Crystal  Symmetry  Theory  net magnetization [μB/atom]
C3HfTa2  Immm  DFT (PBEsol)  0.00
AgBr2Cl2Y  Cmmm  HSEsol  0.00
Li16La7Co8InH64  P-3m1  DFT (r2SCAN)  0.00
Fe3LaSi2  P63/mmc  DFT (r2SCAN)  1.03
SnS2 (stannic sulfide)  Pnma  r²SCAN+rVV10  0.00
La5Sb2Te2  I4/mmm  r²SCAN+rVV10  0.00
O7Tl2Zr2  Fd-3m  DFT (r2SCAN)  0.00
LiNb6Sb4Te10  I-43m  DFT (r2SCAN)  0.00
Hf2Si3V2  P21/c  DFT (r2SCAN)  0.00
CdOZr2  P63/mmc  DFT (r2SCAN)  0.00
GeY  Pnma  DFT (PBEsol)  0.00
LaO6SiTa  P312  DFT (r2SCAN)  0.00